Simulation summary

DFT (r2SCAN) predicts that an O atom (bonded to 1 Ga and 2 Zn; 3.44 Å from the defect) at interstitial H (charge -1; as H on metal; nearest metals Ga at 1.7 Å, Ga at 1.8 Å, Ga at 2.8 Å, Ga at 3.0 Å and Ga at 3.6 Å) in amorphous gallium-zinc oxide (5:1 Ga:Zn) (remark: not checked against measurements; a learned potential made the glass; usually not the lowest form at this charge; includes a lasting rearrangement of the glass; without the cell's charged background, about 0.2 eV higher per unit of positive charge; with the core hole its sign may differ) has an initial-state O 1s binding-energy shift (relative to its element's mean in the defect-free film) of -0.49 eV and an initial-state O 1s binding-energy shift (relative to the same atom without the defect) of -0.07 eV.